Compound  Case  Method  Remark  Result
amorphous In-Ga-O with In:Ga = 2:1  O atom (bonded to 3 In and 1 Ga; 3.19 Å from the defect) at interstitial H (charge +1; as a hydroxyl; nearest metals In at 2.5 Å, In at 2.6 Å, In at 2.7 Å, In at 2.7 Å and Ga at 3.2 Å)  LAK on r²SCAN geometries  such values missed their lab check; a learned potential made the glass  quadrupole coupling C_Q of ¹⁷O 3.74 MHz
hydroxylated α-Al2O3(0001) (15.3 bridging OH nm⁻²)  reaction O-H* + O-In(OH)2* → (O)2In(OH)* + H2O (condensation; following O-H* + InMe3 → O-InMe2* + CH4 and then O-InMe2* + H2O → O-InMe(OH)* + CH4 and then O-InMe(OH)* + H2O → O-In(OH)2* + CH4; the grafted In is bonded to one O and two OH of the surface), calculated in a cell of 1.37 square nanometers  transition-state theory on rev-vdW-DF2//r²SCAN+rVV10  not checked against measurements; the products lie above the transition state  log10 of the rate constant of crossing the barrier in s⁻¹ (100 °C) 4.3; log10 of the rate constant of crossing the barrier in s⁻¹ (200 °C) 6.1; log10 of the rate constant of crossing the barrier in s⁻¹ (300 °C) 7.3; log10 of the rate constant of crossing the barrier in s⁻¹ (400 °C) 8.1
SiCl2F2* ⟶ SiClF2* + Cl* on the Si-terminated ZrSi2(021) surface (c < a < b)  -  RPBE//rev-vdW-DF2  DFT didn't follow the whole path; the reactant is unbound in this method, so this means little  activation barrier from the adsorbed reactant 0.59 eV
Ge(111) with a monolayer of H (one on each outermost Ge atom)  etch step (*Ge)GeHCl2 + H2O(g) → *GeH + GeHCl2(OH)(g) (H2O breaking the last Ge-Ge back bond), computational cell spanning 1.25 nm² in the surface plane  RPBE//r²SCAN+rVV10  r2SCAN+rVV10 missed its lab check on barriers  activation barrier (from the adsorbed state) 1.71 eV; transition-state energy (relative to the separated reactants) 1.73 eV; reverse barrier (from the adsorbed products) 1.40 eV
non-crystalline In–Ga–Zn oxide with [In]:[Ga]:[Zn] = 3:2:1  O atom (bonded to 4 In; 2.63 Å from the defect) at an O vacancy holding two H (charge 0; as two H on metals; the missing O was bonded to 3 In and 1 Ga; nearest metals In at 2.1 Å, Ga at 2.2 Å, In at 2.4 Å, In at 2.4 Å and Ga at 3.7 Å)  HSE06 on r²SCAN geometries  such values missed their lab check; a learned potential made the glass; the sign means little, as η is near 1  quadrupole coupling C_Q of ¹⁷O 1.97 MHz
the second transition state in the aqueous cleavage of the Si-Ge bond of SiH2(OH)-GeH3 (a cluster model of SiGe) by acid hydrolysis with H3O⁺  3 further explicit waters, etchant at 1 mol/L, direct path with no adduct; at this point: 2 H transfers  ωB97M-V/SMD//B3LYP-D4  -  intrinsic atomic orbital charge on the central Si 1.39 e; intrinsic atomic orbital charge on the leaving Ge -0.16 e
Si(100)-(2×1), with one OH and one H on each dimer, and every OH on the same side of the row  reaction O-H* + O-Sn(NMe2)3* → (O)2Sn(NMe2)2* + HNMe2 (later ligand exchange; following O-H* + Sn(NMe2)4 → O-Sn(NMe2)3* + HNMe2; the grafted Sn is bonded to one O of the surface), 1.18 nm² cell  r²SCAN+rVV10  not checked against measurements; may be largely strain  reaction energy (to the separated products) 0.37 eV; reaction energy (to the adsorbed products, before desorption) -0.27 eV; desorption energy of the gaseous product 0.64 eV
amorphous phase of GeO2  one Ar atom, static, min.-energy site, 1 cell, d(center–nearest atom) = 3.25 Å in pristine glass, min. contact d(Ar···O) = 3.29 Å  r²SCAN+rVV10  a learned potential made the glass  Bader charge of Ar 0.00 e; largest displacement of an atom of the glass 0.04 Å; strain energy of the glass 0.00 eV
silicon-rich hydrogenated amorphous silicon nitride (SiN:H) with 13% H (modelled as Si52N56H16)  reaction Si-H + NH3 → Si-NH2 + H2 of one molecule with one Si-H bond, at one 1.48 Å bond picked for a low transition state, with the attacked Si bonded to 1 H and 3 N, and the leaving H to 1 Si  PBE0-D3(BJ) on r²SCAN+rVV10 geometries  barely checked against measurements; the glass is a bond-switching model; other bonds change too; probably about 0.2 eV too low, to judge by coupled cluster on molecules; a higher saddle may lie on the way  transition-state energy (relative to the free gas and the empty glass) 0.77 eV
La-doped polar orthorhombic ZrO2 (Pca2₁) with La on 12.5% of cation sites and charge-compensating vacancies on 3.12% of O sites  on a (001) polar-phase template at -2% epitaxial strain, in its own energetically favored orientation, one Zr28La4O62 quasirandom configuration  r²SCAN+rVV10  the best-oriented polar phase is strongly distorted  mean Bader charge of La 2.15 e; mean Bader charge of Zr 2.68 e; mean Bader charge of O -1.35 e
α-cristobalite SiO2(101) with 4.9 single silanols per nm²  reaction O-H* + CoCp(CO)2 → O-Co(CO)2* + CpH (first ligand exchange), 1.63 nm² cell  rev-vdW-DF2//r²SCAN+rVV10  r2SCAN+rVV10 missed its lab check on barriers; a spin crossing wasn't calculated  activation barrier (from the adsorbed state) 1.79 eV; transition-state energy (relative to the separated reactants) 1.10 eV; reverse barrier (from the adsorbed products) 0.64 eV; overall barrier (largest rise from any state to a later one, desorption included) 2.70 eV
non-crystalline In–Ga–Zn oxide with [In]:[Ga]:[Zn] = 1:4:1  O atom (bonded to 1 In and 2 Ga; 3.85 Å from the defect) at interstitial H (charge -1; as a hydroxyl; nearest metals Zn at 2.3 Å, Ga at 2.3 Å, In at 2.5 Å, Ga at 2.8 Å and Ga at 3.0 Å)  DFT (r2SCAN)  such values missed their lab check; a learned potential made the glass; metals trap two of the electrons, and in HSE06 such forms are almost never as stable as charge +1  quadrupole coupling C_Q of ¹⁷O 5.72 MHz; field-gradient asymmetry η 0.41